r²SCAN predicts that δ-tantalum nitride has an energy of formation of -0.96 eV/atom. In the lab, TaN (hexagonal) shows a formation enthalpy of -251 kJ/mol (298 K).

HSE06+D3 predicts that Al2SbAs (space group I-42d) has an energy of formation of -0.35 eV/atom.

r²SCAN gives Ca$_3$Mo$_2$O$_7$ (space group Cmc2$_1$, orthorhombic) an energy of formation of -2.70 eV/atom.

r2SCAN+rVV10 gives MgHgS2 (space group P-4m2) an energy of formation of -0.91 eV/atom.

r²SCAN gives TbCuS$_2$ (space group P2$_1$/c, monoclinic) an energy of formation of -1.62 eV/atom.

r²SCAN predicts that V$_3$B$_4$ (space group Immm, orthorhombic) has an energy of formation of -0.87 eV/atom. Experimentally, V3B4 (Immm) has a formation enthalpy of -486.6 kJ/mol, or -0.72047 eV/atom (298 K).

r²SCAN gives Zr4AgIn3 (space group I4/mmm) an energy of formation of -0.33 eV/atom.

r2SCAN+rVV10 gives La$_3$Bi$_2$Se (space group P$\bar{3}$m1, trigonal) an energy of formation of -1.61 eV/atom.

r²SCAN gives Nb$_3$B$_4$ (space group Immm, orthorhombic) an energy of formation of -0.84 eV/atom.

HSE predicts that Mg$_6$Te$_5$Se (space group C2/m, monoclinic) has an energy of formation of -1.03 eV/atom.

r²SCAN predicts that Ag$_2$CdSiS$_4$ (space group I$\bar{4}$, tetragonal) has an energy of formation of -0.57 eV/atom.

r²SCAN gives AlGeTe$_3$ (space group R$\bar{3}$, rhombohedral) an energy of formation of -0.31 eV/atom.

r²SCAN predicts that Sc$_3$ZnN (space group Pm$\bar{3}$m, cubic) has an energy of formation of -1.10 eV/atom.

r²SCAN predicts that KPt$_4$Ge$_2$ (space group P4$_2$/mnm, tetragonal) has an energy of formation of -0.44 eV/atom.

r²SCAN predicts that YPt$_2$Al$_2$ (space group P4/nmm, tetragonal) has an energy of formation of -1.22 eV/atom.

r²SCAN gives FeRh (space group R-3m) an energy of formation of -0.08 eV/atom.